Simulation summary

Formula  Space group  Functional  Result  experimental value
galena (PbS)  Fm-3m  r2SCAN+rVV10  ΔEf -0.67 eV atom⁻¹  formation enthalpy -100.4 kJ/mol, or -0.5203 eV/atom (298 K)
SrZn2GaSn  I4mm  r2SCAN  shear modulus 32.4 GPa; Young modulus 81.6 GPa; lateral contraction ratio ν 0.26; crystallographic density Dx 6.10 g/cm3; hydrostatic bulk modulus 56.0 GPa; universal anisotropy index A^U 0.06  -
monoclinic cesium thallium mercury bromide (CsTl2HgBr6)  Cm  r2SCAN+rVV10  volume per atom 36.0 Å3/atom  -
orthorhombic Ca4Pt3Ag intermetallic  Pmm2  r2SCAN  unscreened plasma frequency 3.68 eV; √⟨v_F²⟩ 6.74 ×10⁵ m/s; ρ0 × λ 25.8 ×10⁻¹⁶ Ω m²; minimum plasma energy ħω_p 2.86 eV; maximum plasma frequency 4.32 eV; figure of merit ρλ along the optimal transport axis 20.2 ×10⁻¹⁶ Ω m²  -
tetragonal Sc4Ir3Ag intermetallic  P4/mmm  r2SCAN  volume per atom 17.4 Å3/atom  -
orthorhombic Ca2LaGa4 intermetallic  Immm  r2SCAN  DOS at EF 0.50 per eV per atom  -
monoclinic indium gallium chromium sulfide (InGa2CrS6)  C2/c  r2SCAN shifted to the HSE06 gap  calculated excess of the optical onset over the energy gap 0.23 eV; photon energy hν at the 10 per micron onset of direct absorption 2.89 eV; direct optical absorption coefficient α at λ = 589 nm 0.096 per μm; limiting efficiency of a 0.5-micrometre-thick solar cell based on the direct absorption spectrum 15.6 %  -
trigonal Nb10Ge6N  P-31m  r2SCAN  elastic stiffness C11 347 GPa; elastic stiffness C12 150 GPa; elastic stiffness C13 115 GPa; elastic stiffness C33 331 GPa; elastic stiffness C44 100 GPa; elastic stiffness C15 9.9 GPa  -
rhombohedral lanthanum platinum indium boride (La2Pt6InB)  R-3m  r2SCAN  volume-specific absorption cross-section σ_abs/V of a small sphere in H₂O (400–700 nm) 16 μm²/μm³; volume-specific absorption cross-section σ_abs/V of a small sphere in H₂O (700–1350 nm) 4.8 μm²/μm³  -
Y2Cu  C2/m  r2SCAN  total magnetic moment per atom 0.24 Bohr magnetons per atom  -
Y4GaGe3  Pmm2  r2SCAN  DOS at EF 0.52 per eV per atom  -
rhombohedral titanium silver boride (TiAgB)  R-3m  r2SCAN  principal EFG component Vzz at the B site 0.04 ×10²¹ V/m²; electric field gradient asymmetry η at the boron nucleus 0.00; magnitude of CQ(B) 0.040 MHz; maximum boron nuclear quadrupole resonance (NQR) frequency 0.020 MHz  -
trigonal aluminum vanadium fluoride (Al2VF9)  P-3m1  r2SCAN+U  shear modulus 67.8 GPa; Young modulus 173 GPa; lateral contraction ratio ν 0.28; crystallographic density Dx 3.04 g/cm3; hydrostatic bulk modulus 128 GPa; universal anisotropy index A^U 1.8  -
orthorhombic Hf2RhPt5 intermetallic  Pbam  r2SCAN  shortest Hf–Rh bond length 2.78 Å; shortest Hf–Pt bond length 2.79 Å; NN Pt–Pt separation 2.81 Å  -
tetragonal barium yttrium zinc oxide (Ba5Y8Zn4O21)  I4/m  r2SCAN  electron DOS effective mass 3.5 mₑ; NC (300 K) 1.6e+20 per cm³; energy difference between the first and second conduction bands 0.33 eV; mh* 1.6 mₑ; density of states effective mass of holes 2.5 mₑ; hole effective density of states (Nv) at 300 K 9.9e+19 per cm³  -
orthorhombic barium manganese oxide (Ba2Mn2O5)  Pbam  r2SCAN+U  antiferromagnetic transition temperature 226 K; T_ord (mean field) 396 K; paramagnetic Curie–Weiss temperature 182 K; total magnon bandwidth W_mag 88 meV; highest magnon speed 11 km s⁻¹; smallest spin wave velocity 5.2 km s⁻¹  -
orthorhombic RhBi intermetallic  Pnma  r2SCAN  ρλ product along the least favorable axis 25.0 ×10⁻¹⁶ Ω m²  -
hexagonal SmCuPb intermetallic  P63mc  r2SCAN  mean Sm Bader volume 20.0 Å³; mean Cu Bader volume 18.8 Å³; mean Pb Bader volume 31.1 Å³  -
YMg2Al2  I4/mmm  r2SCAN  ρλ product along the least favorable axis 20.1 ×10⁻¹⁶ Ω m²  -
LaAu3Si  I4mm  r2SCAN  volume-specific absorption cross-section σ_abs/V of a small sphere in H₂O (400–700 nm) 26 μm²/μm³; volume-specific absorption cross-section σ_abs/V of a small sphere in H₂O (700–1350 nm) 3.9 μm²/μm³  -
monoclinic manganese tantalum selenide (MnTa2Se4)  C2/m  r2SCAN  absolute local spin moment on Mn including SOC 4.24 μB  -
tetragonal SrCdAsF  P4/nmm  r2SCAN  effective mass of electrons 0.23 mₑ  -
orthorhombic cobalt uranium selenide (CoUSe3)  Pnma  r2SCAN  Co 3d partial density of states at the Fermi level per eV per Co atom 0.32; U 6d partial density of states at the Fermi level per eV per U atom 0.068; U 5f partial density of states at the Fermi level per eV per U atom 0.51; Se 4p partial density of states at the Fermi level per eV per Se atom 0.15  -
V5Ru4Ir  P4/mmm  r2SCAN  volume-specific absorption cross-section σ_abs/V of a small sphere in H₂O (400–700 nm) 7.0 μm²/μm³; volume-specific absorption cross-section σ_abs/V of a small sphere in H₂O (700–1350 nm) 3.4 μm²/μm³  -